First-principles data

PET-MAD-S 1.6 (machine-learned potential) gives orthorhombic Ge$_{4}$NbZr [F222, #22] a Hill-averaged shear modulus G$_{H}$ of 90.12 GPa, a VRH Young's modulus of 216.4 GPa, a Voigt-Reuss-Hill Poisson ratio ν$_{VRH}$ of 0.201, a polycrystalline longitudinal elastic wave velocity v$_{l}$ of 5.597 km/s, an isotropic aggregate V$_{S}$ of 3.426 km/s and a Debye temperature from elastic constants of 437.0 K. LDA gives cubic Mg$_{2}$PdPt [Fm$\bar{3}$m, #225] (+1% uniaxial strain along [111], other dimensions held) a density of states within about 0.2 eV of the Fermi energy of 0.357 states/eV per atom and an avg. Fermi velocity v$_{F}$ of 7.922 10⁵ m/s. MACE-MPA-0 (machine-learned potential) gives monoclinic PdPtSe$_{2}$Te$_{2}$ [Pm, #6] (remark: without LO-TO splitting) a highest phonon wavenumber at q = 0 (without LO–TO splitting) of 176 1/cm. WC gives rock-salt SiC [Fm-3m] (remark: doubtful: it includes the strain energy of another functional's geometry) an energy difference ΔE with respect to the P63mc phase of 689.9 meV atom⁻¹. LDA gives trigonal CuIn$_{3}$Ni [P3m1, #156] (-1% uniaxial strain along [1-100]) a calculated E$_{gap}$ of 0.00 eV. MS2 predicts that trigonal AlAsIn$_{2}$P$_{2}$ [P3m1, #156] has a hole conductivity effective mass (directional harmonic mean) of 0.202 m₀. PBE0 predicts that SnGeF8 [C2/m] has a calculated E$_{g}$ (direct) of 6.525 eV. PBE+U predicts that monoclinic CrNiO$_{5}$Si [C2/c, #15] has a largest local magnetic moment (spin contribution) of 2.230 μB. LAK predicts that tetragonal ZnP$_{4}$ (zinc tetraphosphide) [P4$_{1}$2$_{1}$2, #92] (+2.4% uniaxial strain along [100]) has a calculated E$_{gap}$ of 1.20 eV. PBE+U gives rhombohedral Co$_{3}$Li$_{4}$NiO$_{8}$ [R$\bar{3}$m, #166] a formation energy of -1.71 eV per atom. PBE+D3(BJ) predicts that monoclinic CuH$_{2}$KO$_{2}$ [C2, #5] has a calculated E$_{gap}$ of 2.32 eV. MACE-MPA-0 (machine-learned potential) predicts that TiSi2O6 [C2] (-1.2% uniaxial strain along [010]) has a strain energy of 0.455 meV atom⁻¹ and a uniaxial stress (tension positive) of -0.797 GPa.